Simulation summary

When rubidium peroxide (Rb$_2$O$_2$) (space group Immm, #71) is calculated with G0W0 with the Bethe-Salpeter equation (from r2SCAN), the calculated optical bandgap at the G0W0/BSE level is 3.40 eV, the lowest G₀W₀-BSE excitation energy at Q = 0 is 3.44 eV and the calculated binding energy of the exciton associated with the optical gap is 1.09 eV. When sodium tetrachlorobismuthate (NaBiCl$_4$) (space group I4$_1$/a, #88) is calculated with r2SCAN+rVV10, the formation enthalpy is -1.49 eV per atom. When Hg$_4$OF$_6$ (space group Fd-3m, #227) is calculated with r²SCAN, the theoretical density is 9.11 g/cm³, the energy above the convex hull of competing phases is 96 meV/atom and the cohesion energy is 2.21 eV per atom. We ran r²SCAN on U2BN2 (space group Cmcm) and found that its average volume per atom is 12.9 Å³/atom.